Calculated properties

LiZn2O2(OH) [Cmc21]
functional: r²SCAN+D4
B_0: 91 GPa

Zn3Ge5Re4O6N10 [R3m]
functional: DD-r²SCANH with spin-orbit coupling
E_g^dir − E_g (DD-r2SCANH): 0.06 eV

Al23SnB8N32 [P1]
functional: r²SCAN
calculated energy band gap: 1.71 eV

TlBa2F7 (thallium barium fluoride) [P212121]
functional: r²SCAN
net magnetization: 0.00 μB/atom

Zn2Be3Te5 (zinc beryllium telluride) [P21], (20-1)-oriented surface
functional: r²SCAN
E_surf: 0.34 J m⁻²

ScZrN2 (scandium zirconium nitride) [I41/amd]
functional: revTPSS
V/N: 11.7 Å3/atom

LaY2O4 [R-3m], (10-11) surface
functional: r²SCAN
remark: on (10−11), next to La and Y
E_FS(H2 dissociation, adjacent fragments, r²SCAN): -2.41 eV

CuTaW3S8 (copper tantalum tungsten sulfide) [P63/mmc]
functional: r²SCAN
heat of formation: -0.88 eV atom⁻¹

Nb3W5 intermetallic [Im-3m]
functional: r²SCAN
net magnetization: 0.00 μB/atom

ordered Hf0.5Zr0.5Se2 [P-3m1]
functional: HSE
calculated energy band gap: 1.03 eV

Eu2Te4O11 [C2/c]
functional: r²SCAN
remark: the magnetic order is undecided
largest local moment: 5.97 μB
μ_0M: 0.55 T
ferromagnetic stabilization energy relative to the lowest competing magnetic order: 0.0 meV per magnetic atom

LaAl3 intermetallic [P63/mmc]
functional: r²SCAN
B_0: 73 GPa

La6TeO12 [R-3]
functional: HSE
calculated min. direct gap: 4.72 eV
calculated SOC-corrected band gap: 4.57 eV

La16Ni7VO24F16 [P-1]
functional: r²SCAN+U
B_0: 107 GPa

LiMgZnGaTe4 [I-4], (110)-oriented surface
functional: r²SCAN+rVV10
E_surf: 0.69 J m⁻²

Fe2Ga intermetallic [I4/mmm]
functional: r²SCAN
heat of formation: -0.10 eV atom⁻¹